First-principles data

formula	case	theory	remark	result
supported Pt_6 cluster on bare c-TaN(100) with a distorted substrate	most favorable adsorption geometry found, cluster unreacted with the surface	RPBE	the same calculation in r2SCAN+rVV10 missed its lab check; rests on an intact structure that is metastable against reacting with the surface; a soft, vacancy-free slab, unlike the real crystal	energy to split into adsorbed clusters of 4 and 2 atoms 1.82 eV
a 6-atom Mo cluster on bare RuO2(110)	lowest form found, unreacted with the surface	DFT-PBEsol	the same calculation in r2SCAN+rVV10 missed its lab check; a much lower form may have been missed; a larger cell may hold a lower, longer shape; rests on an intact structure that is metastable against reacting with the surface; the slab's magnetism may be an artefact; the flat form may be barely stable, or a saddle; the flat form isn't level	energy to split into adsorbed clusters of 4 and 2 atoms 1.29 eV
a 6-atom Rh cluster on α-cristobalite SiO2(101) with 4.9 F per nm²	lowest form found, unreacted with the surface	rev-vdW-DF2	the same calculation in r2SCAN+rVV10 missed its lab check; rests on an intact structure that is metastable against reacting with the surface	energy to split into adsorbed clusters of 4 and 2 atoms 4.55 eV; energy to split into adsorbed clusters of 3 and 3 atoms 5.32 eV